- ordered Sn0.25Ge0.75 (space group R3m), (0001) in-plane biaxial strain of +0.5%: r2SCAN meta-GGA strain normal to the (0001) plane -0.203 %
- CsBrF2 (space group R-3m), (0001) in-plane biaxial strain of -1.5%: r2SCAN meta-GGA strain normal to the (0001) plane 1.047 %
- SnZr3STe7 (space group P3m1), -2.4% biaxial strain in the (0001) plane: r2SCAN+rVV10 strain normal to the (0001) plane 1.510 %
- BaNiO3 (space group P63mc), (0001) in-plane biaxial strain of +2%: GGA-PBEsol strain normal to the (0001) plane -0.349 %
- TlSbTeO6 (space group P312), (0001) in-plane biaxial strain of +2%: r2SCAN meta-GGA strain normal to the (0001) plane -2.080 %
- LaY2NC2 (space group P-3m1), (0001) in-plane biaxial strain of -2%: r2SCAN meta-GGA strain normal to the (0001) plane 1.305 %
- ordered In0.6Ga0.4P0.8Sb0.2 (space group R3m), (0001) in-plane biaxial strain of +0.8%: r2SCAN meta-GGA strain normal to the (0001) plane -0.401 %
- Ta2TiCo9 (space group P-3m1), (0001) in-plane biaxial strain of -3%: r2SCAN meta-GGA strain normal to the (0001) plane 1.571 %
- ordered InP0.5As0.5 (space group P3m1), (0001) in-plane biaxial strain of -1.2%: r2SCAN meta-GGA strain normal to the (0001) plane 0.650 %
- trigonal LiNbO3, (0001) in-plane biaxial strain of -2%: r2SCAN meta-GGA strain normal to the (0001) plane 1.202 %
- HfNiP (space group P-6m2), (0001) in-plane biaxial strain of +2.4%: r2SCAN meta-GGA strain normal to the (0001) plane -2.264 %
- In2Al5As6Sb (space group R3m), (0001) in-plane biaxial strain of -1.5%: r2SCAN meta-GGA strain normal to the (0001) plane 0.767 %
- ordered Cd0.375Hg0.25Zn0.375S (space group P3m1), (0001) in-plane biaxial strain of -1%: HSE06 hybrid DFT strain normal to the (0001) plane 0.751 %
- CsLiGeF6 (space group P312), (0001) in-plane biaxial strain of -3%: HSE06 hybrid DFT strain normal to the (0001) plane 1.845 %
- SnSe (space group P3m1), (0001) in-plane biaxial strain of +1.2%: r2SCAN+rVV10 strain normal to the (0001) plane -1.471 %
- Ga2AlP3 (space group P3m1), (0001) in-plane biaxial strain of +2%: r2SCAN meta-GGA strain normal to the (0001) plane -0.852 %
- ScIn2N3 (space group P-3m1), (0001) in-plane biaxial strain of -2.25%: r2SCAN meta-GGA strain normal to the (0001) plane 1.194 %
- Sn6SiC (space group P3m1), (0001) in-plane biaxial strain of -0.75%: r2SCAN meta-GGA strain normal to the (0001) plane 0.377 %
- Sn2Si7C (space group R3m), (0001) in-plane biaxial strain of -1.5%: r2SCAN meta-GGA strain normal to the (0001) plane 0.704 %
- ordered Mg0.5Cd0.5O (space group R3m), (0001) in-plane biaxial strain of +3.6%: r2SCAN meta-GGA strain normal to the (0001) plane -2.707 %
- MgHg6Se5Te2 (space group R3m), (0001) in-plane biaxial strain of -1.6%: r2SCAN meta-GGA strain normal to the (0001) plane 1.433 %
- LiNbO3-type LiTaO3, (0001) in-plane biaxial strain of +4.5%: r2SCAN meta-GGA strain normal to the (0001) plane -2.392 %
- ordered CdS0.5Se0.5 (space group R3m), (0001) in-plane biaxial strain of -1.5%: r2SCAN meta-GGA strain normal to the (0001) plane 1.358 %
- ordered In0.75Al0.25Sb0.5As0.5 (space group R3m), (0001) in-plane biaxial strain of -2.4%: r2SCAN meta-GGA strain normal to the (0001) plane 1.388 %
- LaZnSi (space group P-6m2), (0001) in-plane biaxial strain of +1%: r2SCAN meta-GGA strain normal to the (0001) plane -0.639 %
- ordered In0.5Ga0.5Te (space group P3m1), (0001) in-plane biaxial strain of +1.2%: r2SCAN+D3(BJ) strain normal to the (0001) plane -0.860 %
- MgZn2N2 (space group P-3m1), (0001) in-plane biaxial strain of +2%: r2SCAN meta-GGA strain normal to the (0001) plane -1.776 %
- Ca3Sb2S4Te2 (space group R-3m), (0001) in-plane biaxial strain of -0.75%: r2SCAN+D3(BJ) strain normal to the (0001) plane 0.623 %
- SnGe12Si3 (space group P3m1), -3% biaxial strain in the (0001) plane: r2SCAN meta-GGA strain normal to the (0001) plane 1.158 %
- Rh3Ag2Sb (space group P-3m1), -1.2% biaxial strain in the (0001) plane: r2SCAN meta-GGA strain normal to the (0001) plane 0.960 %
- Zr3S2Se4 (space group P-3m1), (0001) in-plane biaxial strain of +1%: r2SCAN+D3(BJ) strain normal to the (0001) plane -0.467 %
- ordered In0.2Ga0.6Al0.2Sb (space group R3m), (0001) in-plane biaxial strain of +1%: r2SCAN meta-GGA strain normal to the (0001) plane -0.480 %